{"compound": "threefold-coordinated C atom with one dangling bond and three Si neighbours, near the interface between SiO₂ and the polar (0001) and (000-1) faces of 4H-SiC (model no. 3)", "system": "0.7 Å into the 4H-SiC from interface 2, the C face, (000-1), of 4H-SiC against SiO2, total charge 0, reaction: C• + H2 → C-H + H", "method": "LC-ωPBE + transition-state theory with a kT/h prefactor", "remark": "one path at one site in one model; the same calculation in HSE06 missed its lab check", "common logarithm of the forward rate coefficient in s⁻¹, with zero-point correction, at 125 °C": 9.8, "common logarithm of the forward rate coefficient in s⁻¹, with zero-point correction, at 400 °C": 11.3, "log10(k_rev/s⁻¹) with zero-point energy correction at 125 °C": 9.1, "log10(k_rev/s⁻¹) with zero-point energy correction at 400 °C": 10.9}
{"compound": "4H-CSi", "system": "S_C-B_C associate, 4H polytype, charge 0, C1 but nearly Cs symmetry, atom: the defect's B, with 4 Si as neighbours", "method": "HSE06 at r2SCAN's lattice", "highest local vibrational mode (LVM) frequency with only this atom allowed to move [cm-1]": 863}
{"compound": "p(2×2) asymmetric-dimer phase of bare Ge(100)", "system": "band of the symmetric C-H stretch of CH3 bonded to Si (3 modes per cell) at the reacting site after the step SiMe3(NMe2) → SiMe3* + NMe2*, A_cell = 1.3 nm²", "method": "GGA-PBEsol", "remark": "the product may have lower forms", "harmonic band position averaged over modes with intensities as weights [cm-1]": 2935}
{"compound": "SiH₃SiHSiH₃ adsorbed on Ni-terminated δ-Ni₂Si(100) (axes b < a < c) precovered with 5.7 CO per nm²", "system": "lateral cell area: 1.05 nm²", "method": "rev-vdW-DF2", "remark": "the layer rearranges into a higher form than its reference, and a lower one may exist; an adsorbate has partly split", "net atoms-in-molecules (AIM) charge of the adsorbate [e]": 0.48, "change in work function due to adsorption [eV]": -0.32, "wavenumber of the stiffest harmonic adsorbate mode [cm-1]": 2204}
{"compound": "NH₂ adsorbed on Ru(101̄5) precovered with 2.4 Me-amd per nm²", "system": "1.69 nm² cell, Me-amd: N,N'-dimethylacetamidinate", "method": "RPBE//rev-vdW-DF2", "remark": "the same calculation in rev-vdW-DF2 missed its lab check on clean surfaces", "formation energy referenced to gas-phase NH₃ and H₂ [eV]": 0.11}
{"compound": "complex formed between BBr₃ and GeH₃ prior to the gas-phase abstraction yielding BBr₂ and GeH₃Br", "system": "2S+1 = 2", "method": "PW6B95-D3(BJ)//ωB97X-D3(BJ)", "remark": "not checked against measurements", "enthalpy relative to the separated reactants at 298 K [kJ mol⁻¹]": -44.1}
{"compound": "amorphous indium zinc oxide with an atomic In:Zn ratio of 1:5", "system": "O atom (bonded to 2 In and 2 Zn; 3.03 Å from the defect) at interstitial H (charge -1; as a hydroxyl; nearest metals Zn at 2.3 Å, Zn at 2.3 Å, Zn at 2.5 Å, Zn at 2.5 Å and In at 2.6 Å)", "method": "r²SCAN", "remark": "such values missed their lab check; a learned potential made the glass; it may ionize in a larger cell; metals trap two of the electrons, and in HSE06 such forms are almost never as stable as charge +1; the sign means little, as η is near 1", "¹⁷O quadrupole coupling constant (C_Q) [MHz]": -1.49, "asymmetry parameter of the nuclear quadrupole interaction": 0.94}
{"compound": "*AlCl₃ → *AlCl₂ + *Cl over Ni(111)", "method": "optB88-vdW//rev-vdW-DF2", "remark": "this method puts whole depositions too far uphill", "reaction energy with each species adsorbed separately [eV]": -0.19}